Simulation summary

According to r²SCAN+U+rVV10, CuPb2Cl6 (space group P21/c, #14) has a mean Bader basin volume (Pb) of 22.5 Å³, a mean Bader basin volume (Cu) of 10.6 Å³ and a mean Bader basin volume (Cl) of 27.5 Å³.
According to r²SCAN, ordered Ba0.5Sr0.5Mg0.5Zn0.5 (space group P4mm, #99) has a resistivity times mean free path along worst axis of 31.4 ×10⁻¹⁶ Ω m².
According to r²SCAN, Ir3Hf5Y2 (space group Cmc21, #36) has a states at the Fermi level of 0.80 per eV per atom.
At the r²SCAN level, Pt9Al2Sb (space group P4/mmm) shows an electrons per atom (filled shells, Pt 5d) of 9.0, a band centre from the Fermi level (filled shells, Pt 5d) of -3.68 eV, an electrons per atom (filled shells, Al 3p) of 2.1, a band centre from the Fermi level (filled shells, Al 3p) of -5.22 eV, an electrons per atom (filled shells, Sb 5s) of 1.7 and a band centre from the Fermi level (filled shells, Sb 5s) of -10.35 eV.
At the r²SCAN level, AuAg3Ba2 (space group Fmmm, #69) shows an elastic constant (C44) of 15.4 GPa, an elastic constant (C55) of 19.1 GPa and an elastic constant (C66) of 19.3 GPa.
At the r²SCAN + spin-orbit coupling level, C20H14ClN (space group P-1, #2) shows a valence spin splitting of 0.00 meV, a valence spin splitting coefficient α of 0.00 eV Å, a conduction spin splitting of 0.00 meV and a conduction spin splitting coefficient α of 0.00 eV Å.
According to r²SCAN, Ac2SF4 (space group R-3m) has an energy above hull of 0.0 meV/atom, a cohesive energy of 6.06 eV/atom, a density of 7.49 g/cm³ and a formation energy with spin-orbit coupling of -4.125 eV/atom.
At the r²SCAN level, Fe4Ta3Ti (space group P4/mmm, #123) shows a states at the Fermi level per eV per atom of its element (Ti 3d) of 0.37, a states at the Fermi level per eV per atom of its element (Ta 5d) of 0.54 and a states at the Fermi level per eV per atom of its element (Fe 3d) of 0.42.